At the TASK level, near-interface W_Ga plus H in an a-HfO2/a-InGaZnO4 stack (6.1 Å from interface 1 on the amorphous InGaZnO4 side) (remark: one site in one model; a metastable level in HSE06; the glass itself may hold the carrier; includes a wider rearrangement of the stack; an unsure charge correction; not checked against measurements) shows a Fermi level above the amorphous InGaZnO4 VBM at which charge states +3 and +2 have equal formation energy of 2.36 eV.
At the r²SCAN level, N on O's site near the interface of amorphous SiO2 on amorphous InGaZnO4 (model 2) (1.5 Å from interface 1 on the amorphous InGaZnO4 side) (remark: one site in one model; the glass itself may hold the carrier; includes a wider rearrangement of the stack; an unsure charge correction; the same calculation in HSE06 missed its lab check) shows a Fermi level above the amorphous InGaZnO4 VBM at which charge states +5 and +1 have equal formation energy of 0.93 eV.
At the HSE level, V_O with added N near the a-Al2O3/a-InGaZnO4 interface (6.6 Å from interface 2 on the amorphous InGaZnO4 side) (remark: one site in one model; a metastable level; the glass itself may hold the carrier; the defect moves or rebonds away from this site; includes a wider rearrangement of the stack; an unsure charge correction; this method missed its lab check) shows a Fermi level above the amorphous InGaZnO4 VBM at which charge states +5 and +4 have equal formation energy of 2.35 eV.